Simulation summary

## V_O + H + F complex near the a-HfO$_2$/a-In$_2$O$_3$ interface, 0.6 Å into the amorphous In2O3 from interface 1
HISS results
remark: one site in one model; shallow levels aren't counted; its depth differs with its charge
Fermi-level-independent charge state in the band gap of amorphous In$_2$O$_3$: 2 e